Relaxed structures from a DFT study of Ni on In's site at the In core of the 30° Shockley partial in InP (F-43m)

They can include metastable forms and reference structures, such as a clean host or a free molecule. Learned potentials proposed many of the starting structures, and made any amorphous part.

The defect in the dipole's cell (In287NiP288, charge +2, net moment 1 μB), relaxed in r2SCAN:
576
Lattice="22.3452 -20.4671 0.9988 21.172 20.4671 -0.9253 0 0 16.707" pbc="T T T"
P 13.006 9.787 -0.396
In 29.913 10.633 -0.354
P 27.514 9.781 -0.255
In 15.431 10.636 -0.28
P 15.46 13.204 -0.272
P 17.895 6.391 -0.219
P 25.143 6.375 -0.179
In 20.313 7.23 -0.181
In 27.542 7.232 -0.232
P 20.284 9.786 -0.21
In 22.697 10.63 -0.203
P 22.698 13.186 -0.177
In 17.888 14.046 -0.192
In 25.105 14.036 -0.209
P 22.813 2.967 -0.085
In 17.97 3.838 -0.141
In 25.21 3.823 -0.099
P 17.954 16.606 -0.116
P 25.127 16.59 -0.134
In 20.383 17.47 -0.087
In 15.865 0.442 0.044
P 13.526 -0.481 0.141
P 20.553 -0.429 0.057
P 27.901 -0.423 0.127
In 22.958 0.416 0.054
P 18.303 -3.829 0.209
P 25.597 -3.83 0.23
In 20.71 -2.982 0.183
In 30.306 0.489 0.205
In 13.552 -3.035 0.29
In 28.014 -2.981 0.296
P 30.527 -7.23 0.414
P 32.963 -3.734 0.442
In 11.179 -6.568 0.473
In 32.94 -6.326 0.52
P 11.229 -4.053 0.486
P 8.742 -7.293 0.607
In 6.347 -3.013 0.725
In 35.392 -2.848 0.798
P 6.387 -0.449 0.859
In 4.053 0.465 0.971
P 42.928 -0.436 1.058
P 35.411 -0.27 1.081
In 40.534 0.43 1.105
P 4.406 2.999 1.227
In 6.86 3.828 1.297
P 6.921 6.385 1.419
In 35.879 3.872 1.488
P 35.964 6.421 1.538
P 9.973 -0.64 1.624
In 9.36 7.197 1.622
P 11.894 2.918 1.719
In 31.142 7.298 1.707
P 31.134 9.835 1.725
In 11.795 10.661 1.675
P 33.574 2.836 1.782
P 14.245 6.381 1.772
P 28.759 6.4 1.849
P 16.652 9.792 1.818
In 26.31 10.631 1.842
In 14.304 3.823 1.852
In 28.799 3.849 1.941
P 21.526 6.379 1.917
In 16.668 7.231 1.857
In 23.934 7.226 1.911
P 23.904 9.781 1.885
In 19.073 10.634 1.877
P 19.09 13.194 1.899
P 26.305 13.184 1.867
In 21.506 14.045 1.919
P 19.188 2.977 1.97
P 26.417 2.97 1.996
In 21.597 3.824 1.994
P 21.562 16.604 1.998
In 23.975 17.468 1.98
P 24.18 -0.444 2.149
In 12.244 0.407 2.142
In 26.568 0.42 2.138
Ni 33.582 0.608 2.102
In 21.945 -16.613 2.218
P 16.959 -0.425 2.194
In 19.361 0.429 2.153
P 19.535 -17.481 2.251
P 22.011 -14.056 2.317
In 24.429 -13.204 2.331
In 21.997 -6.393 2.345
P 21.933 -3.837 2.276
In 17.108 -2.978 2.303
In 24.344 -2.996 2.296
In 17.199 -13.197 2.376
P 17.201 -10.643 2.412
P 24.454 -10.643 2.37
In 19.611 -9.793 2.367
In 26.876 -9.796 2.422
P 19.585 -7.238 2.356
P 26.878 -7.228 2.4
In 14.757 -6.4 2.44
P 14.714 -3.845 2.405
P 29.289 -3.789 2.403
P 31.594 -0.271 2.362
In 29.301 -6.367 2.481
In 9.963 -3.105 2.468
In 31.71 -2.866 2.491
P 31.727 -10.692 2.572
In 12.377 -9.81 2.554
P 12.36 -7.265 2.599
P 34.161 -7.226 2.618
In 7.536 -6.444 2.706
In 36.588 -6.382 2.794
P 7.56 -3.892 2.764
P 36.64 -3.811 2.846
In 7.817 0.425 2.793
In 39.088 -2.991 2.967
P 2.958 -0.439 3.077
P 39.268 -0.432 3.145
In 0.569 0.436 3.119
In 36.869 0.443 3.115
P 8.134 2.924 3.37
P 37.121 2.982 3.512
In 34.771 7.277 3.634
In 10.593 3.719 3.746
In 32.356 3.962 3.728
P 10.585 6.304 3.732
P 32.352 6.488 3.777
In 13.001 7.207 3.842
P 13.006 9.783 3.781
In 29.927 10.655 3.83
In 27.549 7.248 3.938
P 27.524 9.799 3.923
In 15.428 10.642 3.893
P 15.449 13.212 3.894
P 15.53 2.97 3.979
P 30.005 2.992 4.02
In 17.955 3.82 4.042
P 17.888 6.378 3.959
P 25.151 6.381 4
In 20.307 7.226 3.999
P 20.285 9.785 3.968
In 22.699 10.635 3.975
P 22.713 13.195 4
In 17.877 14.047 3.983
In 25.123 14.052 3.969
P 25.186 16.614 4.043
P 22.816 2.97 4.094
In 25.211 3.828 4.078
P 17.935 16.61 4.058
In 20.361 17.466 4.09
P 20.596 -0.435 4.233
In 15.668 0.426 4.244
In 22.989 0.421 4.235
P 23.129 -17.475 4.305
In 18.339 -16.611 4.346
In 25.552 -16.615 4.322
P 27.703 -0.467 4.271
In 30.043 0.429 4.265
P 18.395 -14.056 4.448
P 25.628 -14.058 4.424
In 20.805 -13.2 4.41
P 23.211 -7.243 4.44
In 18.382 -6.392 4.447
P 25.568 -3.851 4.402
P 18.324 -3.838 4.385
In 20.725 -2.988 4.36
P 13.227 -0.435 4.368
In 28.053 -13.215 4.498
P 28.089 -10.651 4.521
P 20.816 -10.644 4.452
In 16.004 -9.795 4.51
In 23.231 -9.799 4.453
P 15.979 -7.246 4.51
In 25.629 -6.408 4.475
In 13.479 -2.986 4.472
In 27.983 -3.01 4.455
P 13.603 -10.653 4.606
In 30.515 -9.81 4.638
P 30.529 -7.233 4.586
P 32.987 -3.766 4.593
In 11.116 -6.357 4.661
In 32.947 -6.351 4.683
P 11.06 -3.767 4.68
P 8.736 -7.262 4.789
In 6.434 -3.006 4.895
In 35.437 -2.99 4.95
In 33.441 0.648 4.937
P 6.725 -0.444 4.986
In 4.278 0.424 5.118
P 35.706 -0.439 5.232
P 42.843 -0.439 5.239
In 40.453 0.437 5.268
P 4.441 2.978 5.394
In 6.882 3.81 5.454
In 35.94 3.901 5.59
P 6.931 6.373 5.582
P 35.972 6.442 5.706
P 33.549 3.063 5.782
In 9.363 7.196 5.79
P 11.845 2.884 5.927
In 31.147 7.279 5.888
P 31.137 9.821 5.905
In 11.794 10.656 5.851
In 14.277 3.793 6.042
P 14.232 6.359 5.954
P 28.756 6.408 6.028
In 16.657 7.221 6.033
P 16.645 9.786 5.991
In 26.308 10.626 6.02
P 19.193 2.977 6.146
In 28.792 3.86 6.077
P 21.527 6.378 6.094
In 23.935 7.225 6.086
P 23.902 9.779 6.062
In 19.068 10.632 6.051
P 19.087 13.194 6.07
P 26.299 13.178 6.051
In 21.505 14.046 6.091
In 23.978 17.477 6.138
P 26.416 2.971 6.178
In 21.601 3.824 6.171
P 21.563 16.607 6.164
P 16.977 -0.434 6.293
P 31.477 -0.382 6.286
In 19.372 0.428 6.293
P 19.513 -17.481 6.427
In 21.927 -16.614 6.397
P 24.168 -0.445 6.356
In 26.552 0.423 6.359
P 22 -14.057 6.493
In 17.208 -13.185 6.545
In 24.417 -13.202 6.509
P 24.445 -10.644 6.545
In 19.614 -9.789 6.546
P 19.585 -7.235 6.54
In 21.997 -6.394 6.526
P 14.714 -3.856 6.531
P 21.932 -3.838 6.463
In 17.106 -2.986 6.459
In 24.344 -2.998 6.477
P 17.204 -10.635 6.595
In 26.868 -9.805 6.602
P 26.865 -7.242 6.575
In 14.761 -6.409 6.596
P 29.258 -3.829 6.564
In 31.672 -2.93 6.599
In 12.109 0.4 6.564
P 31.727 -10.693 6.744
In 12.376 -9.819 6.685
P 12.362 -7.275 6.687
In 29.287 -6.397 6.655
P 34.161 -7.232 6.795
In 7.531 -6.458 6.9
In 9.929 -3.104 6.91
In 36.593 -6.41 6.984
P 7.53 -3.911 6.987
P 36.647 -3.839 7.053
In 39.088 -2.997 7.153
P 2.974 -0.426 7.167
In 0.573 0.436 7.237
In 7.678 0.44 7.219
P 39.25 -0.434 7.354
In 36.874 0.486 7.359
P 8.09 2.959 7.572
P 9.932 -0.631 7.735
P 37.086 3.016 7.679
In 34.773 7.297 7.803
In 10.561 3.738 7.942
In 32.356 3.888 7.896
P 10.574 6.318 7.911
P 32.375 6.431 7.95
In 12.996 7.209 8.019
P 13.005 9.784 7.959
In 29.918 10.626 8.01
P 17.895 6.393 8.136
In 27.543 7.235 8.122
P 20.282 9.787 8.145
P 27.515 9.783 8.104
In 15.431 10.633 8.073
P 15.458 13.202 8.082
In 25.104 14.035 8.147
P 15.56 2.976 8.154
P 30.003 3.005 8.176
In 17.971 3.84 8.216
P 25.145 6.376 8.181
In 20.313 7.23 8.175
In 22.696 10.631 8.153
P 22.696 13.187 8.177
In 17.885 14.046 8.16
P 17.95 16.611 8.236
P 25.126 16.59 8.221
In 30.198 0.471 8.342
P 22.812 2.967 8.276
In 25.209 3.825 8.258
In 20.38 17.472 8.267
P 20.55 -0.43 8.421
P 27.83 -0.447 8.432
In 15.866 0.442 8.401
In 22.952 0.416 8.427
P 23.131 -17.478 8.471
In 18.333 -16.608 8.523
In 25.559 -16.619 8.481
In 20.708 -2.983 8.538
P 13.527 -0.481 8.497
P 18.392 -14.054 8.622
P 25.628 -14.062 8.589
In 20.805 -13.201 8.588
P 20.819 -10.644 8.629
In 23.234 -9.798 8.633
P 23.218 -7.24 8.618
In 18.368 -6.385 8.625
P 18.301 -3.829 8.564
P 25.584 -3.841 8.579
In 13.553 -3.036 8.645
In 28.001 -3.003 8.625
In 28.058 -13.231 8.665
P 28.088 -10.664 8.696
In 15.991 -9.787 8.687
P 15.959 -7.234 8.691
In 25.636 -6.401 8.651
P 32.958 -3.76 8.75
P 13.578 -10.623 8.781
In 30.514 -9.82 8.815
P 30.523 -7.242 8.762
In 11.18 -6.569 8.829
P 11.23 -4.054 8.841
In 32.941 -6.356 8.855
P 8.744 -7.299 8.967
In 6.347 -3.014 9.081
In 35.41 -3.018 9.139
P 6.384 -0.449 9.213
In 4.049 0.464 9.322
P 42.9 -0.431 9.411
In 40.5 0.434 9.447
P 35.703 -0.449 9.462
P 4.404 2.997 9.581
In 6.858 3.826 9.65
In 35.978 3.934 9.797
P 6.919 6.383 9.773
P 35.978 6.465 9.878
P 9.972 -0.641 9.979
In 33.547 0.663 9.959
P 33.56 3.147 10.038
In 9.358 7.194 9.975
In 11.791 10.657 10.029
P 11.893 2.919 10.073
P 14.244 6.383 10.127
In 31.163 7.257 10.06
P 31.145 9.802 10.081
In 14.303 3.824 10.207
P 28.769 6.396 10.203
In 16.666 7.233 10.212
P 16.648 9.794 10.176
P 23.905 9.781 10.24
In 19.07 10.636 10.23
In 26.311 10.629 10.2
P 26.306 13.183 10.222
P 19.191 2.978 10.327
In 28.805 3.849 10.272
P 21.527 6.379 10.273
In 23.936 7.226 10.269
P 19.086 13.196 10.252
In 21.503 14.047 10.273
In 23.973 17.469 10.333
P 26.431 2.964 10.351
In 21.601 3.825 10.354
P 21.558 16.606 10.351
P 24.21 -0.44 10.512
P 31.391 -0.435 10.521
In 12.242 0.407 10.497
In 19.364 0.429 10.517
In 26.607 0.417 10.509
P 19.513 -17.479 10.6
In 21.932 -16.617 10.569
P 21.939 -3.833 10.631
P 16.961 -0.425 10.552
P 22.002 -14.06 10.669
In 17.22 -13.174 10.722
In 24.422 -13.211 10.684
P 24.446 -10.651 10.723
In 19.618 -9.784 10.719
P 19.589 -7.231 10.709
In 22.001 -6.388 10.698
P 29.252 -3.836 10.745
In 17.109 -2.978 10.658
In 24.35 -2.994 10.651
P 17.207 -10.627 10.764
In 26.867 -9.81 10.775
P 26.862 -7.246 10.752
In 14.757 -6.403 10.794
In 29.284 -6.406 10.833
P 14.714 -3.847 10.759
In 9.962 -3.107 10.822
In 31.68 -3 10.807
P 31.724 -10.695 10.925
In 12.38 -9.819 10.907
P 12.361 -7.273 10.953
P 34.156 -7.229 10.971
In 7.539 -6.449 11.064
P 7.56 -3.896 11.119
In 7.817 0.425 11.145
In 36.592 -6.415 11.166
P 36.642 -3.843 11.235
In 39.089 -3.009 11.329
P 2.95 -0.437 11.427
P 39.29 -0.445 11.531
In 0.56 0.437 11.467
In 36.939 0.487 11.585
P 8.134 2.925 11.723
P 37.102 3.023 11.875
In 34.79 7.272 11.999
In 10.592 3.72 12.1
P 10.583 6.305 12.087
P 13.002 9.788 12.139
In 32.345 3.931 12.177
P 32.375 6.457 12.151
In 12.999 7.21 12.197
In 29.938 10.633 12.185
P 15.529 2.97 12.333
P 17.887 6.379 12.313
In 27.559 7.238 12.299
P 20.283 9.786 12.32
P 27.53 9.789 12.278
In 15.426 10.639 12.256
In 22.697 10.637 12.328
P 15.447 13.209 12.272
In 17.877 14.041 12.341
In 25.122 14.053 12.321
P 30.008 2.995 12.374
In 17.954 3.821 12.395
In 25.23 3.824 12.438
P 25.16 6.377 12.355
In 20.305 7.227 12.351
P 22.712 13.196 12.352
P 17.935 16.604 12.42
P 25.186 16.615 12.395
In 20.361 17.464 12.448
P 22.831 2.97 12.45
P 27.812 -0.454 12.628
P 20.617 -0.431 12.591
In 15.665 0.425 12.598
In 23.017 0.421 12.6
In 30.169 0.465 12.614
P 23.121 -17.475 12.656
In 18.349 -16.601 12.707
In 25.547 -16.616 12.673
P 18.329 -3.835 12.739
In 20.731 -2.984 12.716
P 13.225 -0.438 12.722
P 25.624 -14.059 12.777
P 18.394 -14.047 12.802
In 20.808 -13.196 12.765
P 20.817 -10.64 12.806
In 23.234 -9.795 12.808
P 23.215 -7.237 12.794
In 18.385 -6.389 12.802
In 25.633 -6.402 12.83
P 25.581 -3.841 12.757
In 13.478 -2.988 12.825
In 28 -3.01 12.814
In 28.051 -13.218 12.852
P 28.086 -10.654 12.876
In 16.008 -9.794 12.866
P 15.981 -7.245 12.865
P 30.524 -7.237 12.942
P 13.606 -10.658 12.961
In 30.514 -9.814 12.994
In 11.116 -6.363 13.014
In 32.944 -6.357 13.04
P 11.06 -3.773 13.033
P 32.969 -3.763 12.952
P 8.741 -7.279 13.142
In 6.433 -3.004 13.247
In 35.425 -3.004 13.33
P 6.724 -0.443 13.337
In 4.278 0.425 13.467
P 42.856 -0.441 13.599
P 35.723 -0.442 13.66
In 40.474 0.441 13.651
P 4.441 2.98 13.745
In 6.882 3.812 13.807
P 6.931 6.376 13.936
In 35.992 3.924 14.016
P 35.983 6.459 14.081
In 9.363 7.2 14.145
In 11.792 10.669 14.209
In 33.588 0.658 14.303
P 11.844 2.884 14.28
P 33.575 3.146 14.27
P 14.231 6.359 14.307
In 31.166 7.249 14.274
P 16.647 9.782 14.349
P 31.145 9.797 14.264
In 14.275 3.794 14.395
P 21.527 6.379 14.444
P 28.769 6.393 14.386
In 16.656 7.219 14.387
In 23.936 7.225 14.437
P 23.902 9.779 14.413
In 19.069 10.63 14.405
In 26.308 10.624 14.37
P 19.089 13.191 14.425
P 26.299 13.176 14.401
In 21.507 14.045 14.444
P 19.194 2.977 14.496
P 26.44 2.964 14.537
In 21.603 3.825 14.521
In 28.82 3.847 14.479
P 21.567 16.605 14.517
In 23.98 17.477 14.491
P 16.978 -0.435 14.644
In 19.372 0.428 14.641
P 24.229 -0.434 14.712
P 31.401 -0.428 14.749
In 26.637 0.418 14.731
P 19.51 -17.474 14.789
In 21.928 -16.611 14.752
P 22 -14.055 14.848
P 21.944 -3.829 14.817
In 17.107 -2.986 14.812
In 24.357 -2.989 14.835
In 17.22 -13.174 14.909
In 24.417 -13.2 14.863
P 24.445 -10.642 14.9
In 19.62 -9.782 14.902
P 19.591 -7.228 14.895
P 26.863 -7.241 14.93
In 22.004 -6.386 14.881
P 14.714 -3.857 14.885
P 29.252 -3.831 14.93
In 12.107 0.4 14.917
P 17.209 -10.626 14.952
In 12.379 -9.825 15.043
In 26.868 -9.804 14.956
P 12.363 -7.28 15.041
In 14.761 -6.411 14.951
In 29.284 -6.4 15.014
In 31.679 -2.992 15.009
P 31.727 -10.689 15.101
P 34.154 -7.216 15.161
In 7.53 -6.458 15.246
P 7.529 -3.911 15.337
In 9.928 -3.105 15.261
In 36.584 -6.386 15.356
P 36.627 -3.813 15.444
In 39.081 -3.004 15.514
P 2.985 -0.427 15.52
In 0.589 0.438 15.593
In 7.678 0.442 15.571
P 39.282 -0.446 15.729
In 36.915 0.462 15.856
P 8.09 2.961 15.924
P 9.931 -0.631 16.087
P 37.108 3.012 16.086
In 34.772 7.298 16.189
In 10.561 3.739 16.295
P 10.575 6.319 16.265
P 32.383 6.417 16.352
In 12.996 7.211 16.372
P 15.559 2.975 16.505
In 32.412 3.867 16.475
P 30.03 3.003 16.57
P 23.137 -17.475 16.823
In 25.563 -16.616 16.833
In 18.34 -16.602 16.898
P 25.632 -14.058 16.943
In 20.81 -13.195 16.947
P 18.399 -14.049 16.985
In 28.061 -13.226 17.02
P 20.824 -10.639 16.985
In 15.992 -9.787 17.047
In 23.239 -9.792 16.989
P 15.96 -7.234 17.046
P 23.225 -7.233 16.973
In 18.369 -6.384 16.98
In 25.643 -6.391 17.01
P 28.092 -10.658 17.05
P 13.579 -10.622 17.142
In 30.516 -9.81 17.172
